DFT results

## strontium rhodium hafnium oxide Sr2RhHfO6 (C2/m, No. 12)
DFT (r2SCAN) results
theoretical electronic band gap: 0.00 eV

## 2H-CuO2Y (P63/mmc, No. 194)
r²SCANh results
theoretical electronic band gap: 3.70 eV
experimental value: CuO2Y (phase not stated): optical gap 3.5 eV

## GeO5SnSr (C2/c, No. 15)
DFT (r2SCAN) results
theoretical electronic band gap: 3.28 eV

## barium tantalum oxide BaTa6O16 (Amm2, No. 38)
r²SCANh results
theoretical electronic band gap: 3.58 eV